MACE-MPA-0 (machine-learned potential) predicts that the (100) facet of CuPt4Sn (C2/m) (8.8 Å thick film) has a surface energy of 1.2 J/m^2.

PBEsol gives the (0001) facet of alpha-quartz silicon dioxide (P3_221) (5.5 Å thick film) a surface energy of 2.4 J/m^2. Measurements on SiO2 (quartz, P3121) find a mean surface energy of 0.78 J/m² (powder).

r²SCAN predicts that the (110) facet of CrZn3Zr4 (P4/mmm) (6.9 Å thick film) (remark: doubtful) has a surface energy of 1.6 J/m^2.

PBEsol gives the (110) facet of Co7Rh3 (Amm2) (5.8 Å thick film) a surface energy of 2.7 J/m^2.

PBEsol gives the (010) facet of AgLa2Mg4Pt (Amm2) (8.8 Å thick film) a surface energy of 1.0 J/m^2.

PBEsol predicts that the (100) surface of NpFe2Si2 (I4/mmm) (3.9 Å film) (remark: doubtful) has a surface energy of 1.9 J/m^2.

PBEsol predicts that the (100) facet of C3Si2W (I-4m2) (7.8 Å thick film) has a surface energy of 2.0 J/m^2.

LDA predicts that the (110) facet of Ag3SiTe4 (Pmn2_1) (11.3 Å thick film) (remark: doubtful: it includes the strain energy of another functional's geometry) has a surface energy of 0.3 J/m^2.

HISS predicts that the (010) surface of SrSn2Te3 (C2/m) (13.7 Å film) (remark: doubtful: it includes the strain energy of another functional's geometry) has a surface energy of 0.4 J/m^2.

LDA gives the (100) surface of K2CdSnS4 (C2) (10.6 Å film) (remark: doubtful: it includes the strain energy of another functional's geometry) a surface energy of 0.4 J/m^2.

r²SCAN gives the (11-20) surface of NbCuSe2 (P63mc) (7.0 Å film) a surface energy of 0.9 J/m^2.

r2SCAN+SOC predicts that the (10-11) facet of AuBi4Pd2 (R-3m) (11.8 Å thick film) (remark: doubtful: it includes the strain energy of another functional's geometry) has a surface energy of 0.4 J/m^2.